Calculated properties

CaNbVO6 (Cm, monoclinic), shear strain of +1.5% between the [010] and [100] directions by r²SCAN => average distance from each atom to its closest neighbor 1.854 Å, distance from calcium to the closest atom in its first coordination shell 2.316 Å, d_max from Ca to its first coordination shell 2.398 Å
Mg3Cd4Se7 (R3m, rhombohedral), fixed Mg3Zn4Se7 cell by r²SCAN+SOC => CBM effective mass 0.18 m_e
Cs4BiAsO5 (Cm, monoclinic) by GGA-PBEsol => refractive index at 193 nm 1.817, extinction coefficient k at 193 nm 0.852, static refractive index n(0) averaged over directions 1.860
HfPtS4 (P-3m1, trigonal) by r²SCAN+rVV10 => calculated direct gap E_g,dir 1.442 eV
MgSc2Ir (P4/mmm, tetragonal), (110) biaxial strain, ε = -0.5% by PET-OMAD-S (machine-learned potential) => atomic volume 19.6 Å^3/atom
SiHBr3 (P6_3, hexagonal), 4 GPa by vdW-DF-cx (remark: without LO-TO splitting) => top zone-centre optical mode 2256 cm⁻¹
TiMoMn4 (F-43m, cubic) by vdW-DF-cx (remark: doubtful: it includes the strain energy of another functional's geometry) => formation energy per atom -0.19 eV per atom
RuSe4 (C2/m, monoclinic) by rev-vdW-DF2 => formation energy per atom -0.16 eV per atom
NbPt2Ni (I4/mmm, tetragonal) by HISS => average DOS within approximately ±0.2 eV of the Fermi level 0.309 states/eV per atom, mean Fermi velocity ⟨v_F⟩ 6.872 10⁵ m/s, G_H 127.1 GPa, E_VRH 331.9 GPa, elastic stiffness c11 389.6 GPa, elastic stiffness c12 240.3 GPa
CSe2 (P42/mnm) by vdW-DF3-opt2 => atomic volume 30.0 Å^3/atom
TiPt3Au2 (Cmmm, orthorhombic) by GGA-PBEsol => average DOS within approximately ±0.2 eV of the Fermi level 0.481 states/eV per atom
Ag7Pd2 (I4/mmm), on the lattice of Ag7Cu2 by GGA-PBEsol (remark: doubtful) => average DOS within approximately ±0.2 eV of the Fermi level 0.318 states/eV per atom